Simulation summary

We ran B3LYP-D4/C-PCM with 12 explicit outer waters on aqueous [Ta(C6H6O7)(OH)3(H2O)] (octahedral, singlet, ligand bound by 1 alcohol O and 1 carboxyl O, protonated at carboxyl O ×2; ligand, in any protonation state: citrate) and found that its mean bond length from Ta to the ligand's alcohol O is 2.065 Å, its average distance from tantalum to the coordinated carboxyl oxygen is 2.093 Å, its mean tantalum–oxygen distance for coordinated OH⁻ is 1.906 Å, its mean Ta–O(water) bond distance is 2.254 Å, its total number of HBs donated to the outer solvating waters is 4 and its number of solute–outer water hydrogen bonds with the solute as acceptor is 5.
When a C atom (bonded to 3 H and N; one of 2 alike) of intact adsorbed SiMe3(NMe2) on bare Ir(111) surface (surface coverage 0.98 nm⁻²) is calculated with RPBE ΔSCF on r2SCAN+rVV10 geometries (remark: its lab check passed, but had no case like this), the C 1s core-electron binding energy (CEBE) from E_F on a scale anchored to one measured line is 285.10 eV.
When a surface Ru atom (bonded to H and 9 Ru; level with the adsorbate-free surface's top heavy atom; one of 2 alike) beside the adsorbed product of the step Ru(EtCp)2 → C14H17Ru* + H* (Ru(EtCp)2 dissociates at a C-H bond of an ethyl's CH3) on bare Ru(0001) surface (surface coverage 0.99 nm⁻²) is calculated with RPBE ΔSCF on r2SCAN+rVV10 geometries (remark: its lab check passed, but had no case like this; the product may have lower forms), the Ru 3d5/2 core-electron binding energy (CEBE) from E_F on a scale anchored to one measured line is 279.66 eV and the ΔE_B(Ru 3d5/2) relative to the substrate line is -0.34 eV.
We ran ωB97M-V//ωB97X-D3(BJ) on gaseous SiF3SiF2 (remark: not checked against measurements) and found that its adiabatic electron affinity E_ea is 2.70 eV.
We ran ωB97X-D3(BJ) on gaseous Ti(HCOO)I3 and found that its electric dipole moment is 2.22 D.
We ran a mean-field microkinetic model on rev-vdW-DF2 (worse than guessing on published processes) on thermal ALD growth of TiAl on Al-terminated γ-phase TiAl(110) by successive exposures to Ti(N(CH3)2)4, AlCl3 and then H2 (doses: 10 Pa for 2 s then 100 Pa for 10 s then 100 Pa for 10 s, with 5 s purges) (remark: this model missed its lab check; the model has no sink for the precursor's carbon, so any that stays limits growth; saturation is unsure, as dense layers rebuild the surface; no growth of TiAl, with solid TiC favoured; that may be false, as this functional puts deposition too far uphill) and found that its net GPC (Al, 100 °C) is 0.00 atoms/nm² and its net GPC (Ti, 100 °C) is 0.00 atoms/nm².
We ran a collision-limit estimate on r2SCAN-D4//PBE0-D3(BJ) on the gas-phase reaction ReCp(CO)2(PF3) → ReCp(CO)2 + PF3 (remark: not checked against measurements) and found that its log10 of an upper bound on the high-pressure rate constant in s⁻¹ at 200 °C is -13.3, its log10 of an upper bound on the high-pressure rate constant in s⁻¹ at 300 °C is -7.7 and its log10 of an upper bound on the high-pressure rate constant in s⁻¹ at 400 °C is -3.8.
When CO2 on OH/H-terminated Si(100)-(2×1), one of each per dimer, with the OH groups all on one side of the dimer row (coverage 0.85 per nm², reacted: 1 of its O on 1 Si, its C on 1 Si, inserted into a surface bond, and in the surface 1 Si-Si bond opened) is calculated with RPBE-D3//r2SCAN+rVV10 (remark: not checked against measurements; other products may be lower), the reactive chemisorption energy, gas-phase reference (negative = exothermic) is -0.24 eV.
When the gas-phase ion-pair formation e⁻ + BH2(NHMe) → BH(NHMe)⁺ + H⁻ + e⁻ is calculated with r2SCAN-D4//ωB97X-D3(BJ) (remark: not checked against measurements), the reaction threshold energy from thermochemistry at 0 K is 10.44 eV.
We ran HISS on regular Zn–O bond near the interface between amorphous InGa3Zn2O8 and amorphous Al2O3 on top of it (0.5 Å into the amorphous InGa3Zn2O8 from interface 2, total charge 0, reaction: Zn-O + H2 → Zn-H + H-O) (remark: one path at one site in one model; the H2 is bound to the site; not checked against measurements) and found that its energy of the transition state with respect to the neutral site plus free H2 is 1.20 eV and its final-state energy relative to the isolated neutral site and gas-phase H2 is 0.92 eV.
When an O atom (neighbours In at 2.07 Å (which has 5 O), In at 2.10 Å (5 O), In at 2.43 Å (6 O), In at 2.43 Å (6 O)) in amorphous In-Ga oxide (In:Ga = 3:1) (defect-free, quenched sample 3, 1 eV broadening, energy scale calibrated to ZnO's measured peak) is calculated with r2SCAN with a full core hole (remark: such values missed their lab check; a learned potential made the glass), the E_onset (O K-edge, σ = 0.25 Mb) is 531.48 eV, the intensity-weighted mean energy of the O K-edge absorption (528–548 eV) is 537.87 eV, the energy of the 1st of 4 peaks in the oxygen K-edge X-ray absorption spectrum is 533.0 eV, the O K-edge XAS peak position (peak 2 of 4) is 535.3 eV, the O K-edge XAS peak energy E_peak (3rd of 4) is 538.4 eV and the photon energy of the 4th of 4 absorption maxima at the oxygen K edge is 543.1 eV.
When the reaction La(acac)* + F* + Sn(acac)2(g) → La(acac)2* + SnF(acac)(g) at a top La atom (originally bonded to 9 F) on (0001) surface of LaF3 (1.33 nm² surface cell) is calculated with ωB97M-V//r2SCAN+rVV10 (remark: not checked against measurements; a state may be metastable), the reaction energy for uptake of the ligand is -0.17 eV.
When the reaction Al* + 3 F* + 2 Hacac(g) → Al vacancy + AlF(acac)2(g) + 2 HF(g) at a top Al atom (originally bonded to 2 O and 2 F) on a-Al2O3 with 7.2 F/nm² (1.11 nm² surface cell) is calculated with ωB97M-V//r2SCAN+rVV10 (remark: r2SCAN+rVV10 missed its lab check on which materials etch; one patch of a glass that a learned potential made; the surface is metastable, as it has a lower form), the overall ΔE per removed atom is 1.98 eV.
We ran ωB97M-V/C-PCM//B3LYP-D4 on the oxidation of the Si–H bond in the SiGe cluster model SiH(GeH3)F–H by HO2⁻ in water (3 additional explicit water molecules, 1 M etchant, stepwise oxidation) (remark: this method missed its lab check; no saddle was found, so a constrained structure stands in for it; in ωB97M-V/SMD it lies below a neighboring minimum, so is no barrier from that side) and found that its relative Gibbs energy of TS1 (Si-O formation, 25 °C, separated reactants taken as zero) is 29.1 kJ/mol.
When one H2 molecule in glassy Si4O5N2 (most favorable site in one cell, center to nearest glass atom 2.89 Å before insertion, shortest contact after insertion 2.73 Å for H–O) is calculated with r2SCAN+rVV10 (remark: not checked against measurements; a learned potential made the glass), the binding energy of the dissolved species in the host (free gas as zero, negative if bound) is -0.15 eV and the ZPE correction to the solution energy is 0.07 eV.
When the reaction O-H* + (O)2GaEt* → (O)3Ga* + C2H6 (later ligand exchange; following O-H* + GaEt3 → O-GaEt2* + C2H6 and then O-H* + O-GaEt2* → (O)2GaEt* + C2H6; the grafted Ga is bonded to two O of the surface) on OH-covered a-SiO2 with 4.1 OH nm⁻² (1.45 nm² surface cell) is calculated with RPBE//r2SCAN+rVV10 (remark: not checked against measurements; may be largely strain; one patch of a glass that a learned potential made), the ΔE_rxn (separated products) is 0.71 eV, the energy of reaction to the adsorbed products (desorption not included) is 0.74 eV and the energy cost of desorbing the gaseous product from the surface is -0.02 eV.
When scandium-doped GaN, hexagonal BN-like polymorph with planarity enforced, 8.33% cation-site doping (pinned to the wurtzite polymorph's (0001) surface mesh, biaxial in-plane strain of 0%, cation disorder from a single Ga44Sc4N48 SQS) is calculated with r2SCAN+rVV10, the Ga effective coordination number is 3.0, the mean bond length of gallium atoms is 1.844 Å, the Sc effective coordination number is 4.1, the mean bond length of scandium atoms is 2.041 Å, the N effective coordination number is 3.0 and the mean bond length of nitrogen atoms is 1.854 Å.
When gaseous V(NEtMe)3 (name: tris(ethylmethylamido)vanadium) is calculated with PBE0-D3(BJ)//ωB97X-D3(BJ) (remark: not checked against measurements), the first vertical ionization energy is 6.34 eV, the first adiabatic ionization energy (cation relaxes to a rearranged structure) is 5.66 eV, the adiabatic electron affinity E_ea is 0.65 eV and the vertical detachment energy of the anion is 1.14 eV.
When an isolated system of one neutral strontium atom and one neutral mercury atom (lowest electronic state found, head-on collision, vs. center-of-mass energy) is calculated with scalar-relativistic LDA (remark: not checked against measurements), the classical turning point at 1000 eV is 0.723 Å and the classical turning point at 3000 eV is 0.526 Å.
We ran B3LYP-D4/C-PCM with no outer waters on aqueous [MoO2(C2H3O3)(OH)(H2O)] (distorted octahedral, singlet, ligand bound by 1 alcohol OH and 1 carboxyl O, protonated at coordinated alcohol O; ligand, in any protonation state: glycolate) and found that its maximum harmonic frequency ω_max is 3825 cm-1.
We ran rev-vdW-DF2 on one Sc atom on free-standing pristine monolayer 1H-TaS2 (where it lands) (remark: the same calculation in r2SCAN+rVV10 missed its lab check) and found that its distance from the sheet's mid-plane is 2.63 Å.
We ran ωB97M-V//ωB97X-D3(BJ) on the electron-impact fragmentation of TiHF gas into the cation TiH⁺ and the atomic anion F⁻ (remark: not checked against measurements) and found that its reaction threshold energy from thermochemistry at 0 K is 9.49 eV.
We ran r2SCAN with semicore states on an In atom (bonded to 4 O at 2.02 to 2.09 Å) in amorphous InGaZnO4 of low density (5.24 g/cm³) (defect-free, quenched sample 7) (remark: such values missed their lab check, which had only other elements; a learned potential made the glass) and found that its ¹¹⁵In quadrupolar coupling constant C_Q is 308 MHz.
When the reaction Mo(CH2CHCHCH2)3* + O* → Mo(CH2CHCHCH2)2* + CH2CHCH(CH2)O* on Mo(110) is calculated with optB88-vdW//rev-vdW-DF2 (remark: this method puts whole depositions too far uphill), the reaction energy for separately adsorbed reactants and products is 0.94 eV.
When substitutional chromium on the aluminum site (CrAl) in GaAl7N8 (gallium aluminum nitride) in Cm (ordered-alloy cell, site 4b, N coordination number 4, mean interatomic distance to these N atoms 1.89 Å) is calculated with DD-RSH-CAM (remark: this method missed its lab check on levels), the emission bandwidth at room temperature for electron capture by a center of charge +1 is 0.74 eV.
We ran optB88-vdW//rev-vdW-DF2 on (CH3)3CNH2* on the N-terminated ε-TaN(10-11) surface (remark: the same calculation in rev-vdW-DF2 missed its lab check on binding energies) and found that its Gibbs adsorption energy within the harmonic approximation at 200 °C and 10 Pa is -0.73 eV, its Gibbs adsorption energy within the harmonic approximation at 300 °C and 10 Pa is -0.46 eV and its Gibbs adsorption energy within the harmonic approximation at 400 °C and 10 Pa is -0.20 eV.
We ran r2SCAN+rVV10 on polar o-Hf0.5Zr0.5O2 with 6.25% of the cations replaced by Gd and 1.56% of the O sites left vacant as compensation ((111) film with ε_xx = ε_yy = 0% in the film plane, one Hf15Zr15Gd2O63 SQS supercell, all polar units switched together via the tetragonal phase) (remark: 4f levels left out) and found that its cell volume per cation at the saddle point is 33.89 Å^3 and its calculated band gap (at the transition state) is 4.1 eV.
We ran r²SCAN on a Si dangling bond (backed by two Si and one Ge, a model of the Pb1 centre) near the interface of Si0.75Ge0.25(001)/SiO2 interface with Si0.75Ge0.25 pseudomorphically strained to Si (1.0 Å into the Si0.75Ge0.25 from interface 1, total charge 0, reaction: Si• + H2O → Si-OH + H) (remark: one path at one site in one model; the released atom ends up bonded, not free; an end point may not be fully relaxed; only H's modes are counted; not checked against measurements) and found that its ΔZPE of the forward barrier for H is -0.163 eV, its ZPE correction to the forward barrier (D) is -0.115 eV, its ZPE correction to the reverse activation energy (H) is -0.095 eV, its ZPE(transition state) − ZPE(final state) for deuterium is -0.067 eV, its ΔE_ZPE (reaction, H) is -0.068 eV and its ZPE correction to ΔE_rxn with D in place of H is -0.048 eV.
When L12 TiPt3 in Pm-3m (DFT-r2SCAN optimised crystal structure) is calculated with r2SCAN+SOC + Boltzmann transport with a constant mean free path (remark: not checked against measurements), the three-axis average of the transverse orbital MR at a field-mean free path product of 100 T nm is 1.8 %, the three-axis average of the transverse orbital MR at a field-mean free path product of 1000 T nm is 66 %, the orbital Δρ_∥/ρ_0 averaged over three axes at Bℓ = 100 T·nm is 0.24 % and the orbital Δρ_∥/ρ_0 averaged over three axes at Bℓ = 1000 T·nm is 6.7 %.
We ran LDA on r2SCAN+rVV10 geometries on a substrate-free HfO2 film 8 cation layers thick, cut parallel to the (112) plane of the tetragonal P42/nmc crystal (H2O adsorbed on both surfaces at 5 per 36 Å² each, indexed to lattice parameters 3.6, 3.6 and 5.2 Å) (remark: not checked against measurements; the film left that phase as it relaxed, and what it became depends on the search; some molecules are loosely bound and turn easily; sensitive to the arrangement of H) and found that its magnitude of the vacuum-level step across the film is 0.01 eV.
We ran HSE06 on the N_O defect in a-In-Ga-O (In/Ga = 2/1) (O site with bonds to Ga (1.87, 1.92 Å) and In (2.24 Å) before defect formation, ε_F at the CBM, μ = ½E(N2) and ½E(O2)) (remark: a learned potential made the glass; not checked against measurements, and a related check on crystals missed; a single hole may be bound too weakly; one site in one model; may include the glass's own relaxation) and found that its defect formation energy E^f[X^q] for q = 0 is 4.89 eV.
When tetragonal (P42/nmc) Hf0.5Zr0.5O2 with Be on 3.12% of the cation sites and compensating vacancies on 1.56% of the O sites (stress-free, one quasi-random Zr16Hf15BeO63 cell) is calculated with PBEsol (remark: the same calculation in r2SCAN+rVV10 missed its lab check), the ΔE relative to the polar Pca2_1 phase is 15.6 meV per formula unit.